First-principles data

Q: What does MS2 give for AgH4MoNO4 (I-4)?
A: The theoretical energy band gap is 2.98 eV.

Q: What does PBEsol give for bismuth indate (R3c)?
A: The formation energy from the elements is -1.43 eV per atom.

Task: estimate the RPA@r²SCAN result for TaNbRu (I4mm).
Answer: formation energy from the elements -0.27 eV per atom

Q: What does SOGGA give for Al8 Ti3 Y1 (R3m)?
A: The formation energy from the elements is -0.35 eV per atom.